DFT results

IrFe3 [Fm-3m]
functional: r2SCAN
ratio of the two largest principal plasma energies (smaller/larger): 1
solar-weighted absorptance of a planar surface: 38 %
visible light transmittance of a film 10 nm thick: 21 %
localized surface plasmon resonance quality factor −ε1/ε2 at 532 nm: 0.186
R at 532 nm: 57 %
reflectance difference between polarizations at 532 nm: 0 points